Calculated properties

scalar-relativistic ωB97M-V predicts that an isolated pair of neutral P and Sr atoms (lowest electronic state found, classical scattering by the repulsive part of the potential, by centre-of-mass energy) (remark: not checked against measurements) has a cross section for momentum transfer at an energy of 100 eV of 4.03 Å², a cross section for momentum transfer at an energy of 300 eV of 2.35 Å², a cross section for momentum transfer at an energy of 1000 eV of 1.11 Å² and a cross section for momentum transfer at an energy of 3000 eV of 0.521 Å².

scalar-relativistic Hartree-Fock gives the Ne–Ca pair (neutral atoms, isolated) (lowest state found, classical two-body scattering using the repulsive portion of V(R), COM collision energy) (remark: not checked against measurements) a cross section for momentum transfer at an energy of 100 eV of 2.66 Å², a cross section for momentum transfer at an energy of 300 eV of 1.39 Å², a cross section for momentum transfer at an energy of 1000 eV of 0.654 Å² and a cross section for momentum transfer at an energy of 3000 eV of 0.265 Å².

scalar-relativistic CCSD(T) gives the Si–Ir pair (neutral atoms, isolated) (lowest state found, classical two-body scattering using the repulsive portion of V(R), COM collision energy) (remark: not checked against measurements) a cross section for momentum transfer at an energy of 100 eV of 3.88 Å², a cross section for momentum transfer at an energy of 300 eV of 2.46 Å² and a cross section for momentum transfer at an energy of 1000 eV of 1.29 Å².

scalar-relativistic PBE0 predicts that the Fe–Re pair (neutral atoms, isolated) (lowest state found, classical two-body scattering using the repulsive portion of V(R), COM collision energy) (remark: not checked against measurements) has a cross section for momentum transfer at an energy of 100 eV of 3.87 Å², a cross section for momentum transfer at an energy of 300 eV of 2.60 Å², a cross section for momentum transfer at an energy of 1000 eV of 1.54 Å² and a cross section for momentum transfer at an energy of 3000 eV of 0.861 Å².

scalar-relativistic MP2 gives the Si–Tc pair (neutral atoms, isolated) (lowest state found, classical two-body scattering using the repulsive portion of V(R), COM collision energy) (remark: not checked against measurements) a cross section for momentum transfer at an energy of 100 eV of 3.66 Å², a cross section for momentum transfer at an energy of 300 eV of 2.24 Å², a cross section for momentum transfer at an energy of 1000 eV of 1.11 Å² and a cross section for momentum transfer at an energy of 3000 eV of 0.532 Å².

scalar-relativistic Hartree-Fock predicts that the Zn–Ta pair (neutral atoms, isolated) (lowest state found, classical two-body scattering using the repulsive portion of V(R), COM collision energy) (remark: not checked against measurements) has a cross section for momentum transfer at an energy of 100 eV of 4.39 Å², a cross section for momentum transfer at an energy of 300 eV of 2.78 Å², a cross section for momentum transfer at an energy of 1000 eV of 1.60 Å² and a cross section for momentum transfer at an energy of 3000 eV of 0.903 Å².

scalar-relativistic MP2 gives the Zr–Tc pair (neutral atoms, isolated) (lowest state found, classical two-body scattering using the repulsive portion of V(R), COM collision energy) (remark: not checked against measurements; less sure, as one determinant describes the pair poorly; far from CCSD(T), as second order isn't enough) a cross section for momentum transfer at an energy of 100 eV of 4.35 Å², a cross section for momentum transfer at an energy of 300 eV of 2.97 Å², a cross section for momentum transfer at an energy of 1000 eV of 1.73 Å² and a cross section for momentum transfer at an energy of 3000 eV of 0.904 Å².

scalar-relativistic LDA predicts that an isolated pair of neutral Mg and Au atoms (lowest electronic state found, classical scattering by the repulsive part of the potential, by centre-of-mass energy) (remark: not checked against measurements) has a cross section for momentum transfer at an energy of 100 eV of 3.90 Å², a cross section for momentum transfer at an energy of 300 eV of 2.37 Å², a cross section for momentum transfer at an energy of 1000 eV of 1.22 Å² and a cross section for momentum transfer at an energy of 3000 eV of 0.614 Å².

scalar-relativistic MP2 predicts that the Na–Bi pair (neutral atoms, isolated) (lowest state found, classical two-body scattering using the repulsive portion of V(R), COM collision energy) (remark: not checked against measurements; less sure, as one determinant describes the pair poorly) has a cross section for momentum transfer at an energy of 300 eV of 2.43 Å², a cross section for momentum transfer at an energy of 1000 eV of 1.24 Å² and a cross section for momentum transfer at an energy of 3000 eV of 0.612 Å².

scalar-relativistic ωB97M-V gives the Be–Tc pair (neutral atoms, isolated) (lowest state found, classical two-body scattering using the repulsive portion of V(R), COM collision energy) (remark: not checked against measurements) a cross section for momentum transfer at an energy of 100 eV of 2.17 Å², a cross section for momentum transfer at an energy of 300 eV of 1.19 Å², a cross section for momentum transfer at an energy of 1000 eV of 0.533 Å² and a cross section for momentum transfer at an energy of 3000 eV of 0.220 Å².

scalar-relativistic PBE0 gives the F–Tc pair (neutral atoms, isolated) (lowest state found, classical two-body scattering using the repulsive portion of V(R), COM collision energy) (remark: not checked against measurements) a cross section for momentum transfer at an energy of 100 eV of 2.65 Å², a cross section for momentum transfer at an energy of 300 eV of 1.63 Å², a cross section for momentum transfer at an energy of 1000 eV of 0.854 Å² and a cross section for momentum transfer at an energy of 3000 eV of 0.393 Å².

scalar-relativistic LDA predicts that the La–La pair (neutral atoms, isolated) (lowest state found, classical two-body scattering using the repulsive portion of V(R), COM collision energy) (remark: not checked against measurements) has a cross section for momentum transfer at an energy of 100 eV of 6.27 Å², a cross section for momentum transfer at an energy of 300 eV of 3.92 Å², a cross section for momentum transfer at an energy of 1000 eV of 2.13 Å² and a cross section for momentum transfer at an energy of 3000 eV of 1.14 Å².

scalar-relativistic LDA gives an isolated pair of neutral Li and Ru atoms (lowest electronic state found, classical scattering by the repulsive part of the potential, by centre-of-mass energy) (remark: not checked against measurements) a cross section for momentum transfer at an energy of 100 eV of 1.86 Å², a cross section for momentum transfer at an energy of 300 eV of 1.00 Å², a cross section for momentum transfer at an energy of 1000 eV of 0.443 Å² and a cross section for momentum transfer at an energy of 3000 eV of 0.172 Å².

scalar-relativistic r²SCAN predicts that the As–Lu pair (neutral atoms, isolated) (lowest state found, classical two-body scattering using the repulsive portion of V(R), COM collision energy) (remark: not checked against measurements) has a cross section for momentum transfer at an energy of 100 eV of 4.63 Å², a cross section for momentum transfer at an energy of 300 eV of 2.96 Å², a cross section for momentum transfer at an energy of 1000 eV of 1.67 Å² and a cross section for momentum transfer at an energy of 3000 eV of 0.936 Å².

scalar-relativistic CCSD(T) gives the Xe–Pb pair (neutral atoms, isolated) (lowest state found, classical two-body scattering using the repulsive portion of V(R), COM collision energy) (remark: not checked against measurements) a cross section for momentum transfer at an energy of 100 eV of 6.52 Å², a cross section for momentum transfer at an energy of 300 eV of 4.15 Å², a cross section for momentum transfer at an energy of 1000 eV of 2.40 Å² and a cross section for momentum transfer at an energy of 3000 eV of 1.33 Å².

scalar-relativistic ωB97M-V gives the Cl–V pair (neutral atoms, isolated) (lowest state found, classical two-body scattering using the repulsive portion of V(R), COM collision energy) (remark: not checked against measurements) a cross section for momentum transfer at an energy of 100 eV of 3.20 Å², a cross section for momentum transfer at an energy of 300 eV of 1.89 Å², a cross section for momentum transfer at an energy of 1000 eV of 0.919 Å² and a cross section for momentum transfer at an energy of 3000 eV of 0.414 Å².